DFT results

Calculations on the reaction CH3CH2I* → C2H5* + I* on Mo(110) precovered with 10.7 F per nm² (1.12 nm² cell) with harmonic transition-state theory on RPBE//rev-vdW-DF2 (remark: the layer has a lower arrangement that the search missed; the layer rearranges into a higher form than its reference, and a lower one may exist; any barrier to entering the layer is left out; further bonds break past the saddle) yield a log10 of the reactive sticking coefficient at 300 °C, neglecting site blocking by the layer of -6.0.

With harmonic transition-state theory on r²SCAN+rVV10//rev-vdW-DF2, we obtain for NH3* dissociation to NH2* and H* on the PhEt-covered Ru(10-15) surface (1.8 PhEt/nm²) (1.69 nm² cell, PhEt: ethylbenzene) (remark: the same calculation in rev-vdW-DF2 missed its lab check on clean surfaces' barriers; any barrier to entering the layer is left out) a log10 of the reactive sticking coefficient at 300 °C, neglecting site blocking by the layer of -1.4.

With harmonic transition-state theory on optB88-vdW//rev-vdW-DF2, we obtain for the reaction Rh(acac)(cod)* → Rh(cod)* + acac* on Rh(211) precovered with 11.2 H per nm² (1.78 nm² cell, acac: acetylacetonate, cod: 1,5-cyclooctadiene) (remark: the same calculation in rev-vdW-DF2 missed its lab check on clean surfaces' barriers; any barrier to entering the layer is left out; only an estimate, as no saddle converged; may be too fast, as any rise to the separated fragments isn't counted) a log10 of the reactive sticking coefficient at 300 °C, neglecting site blocking by the layer of 0.0.

Calculations on the reaction HCOOH* → COOH* + H* on Ir(111) precovered with 2.9 PF3 per nm² (1.03 nm² cell) with harmonic transition-state theory on rev-vdW-DF2 (remark: this method missed its lab check on clean surfaces' barriers; any barrier to entering the layer is left out) yield a log10 of the reactive sticking coefficient at 300 °C, neglecting site blocking by the layer of -2.8.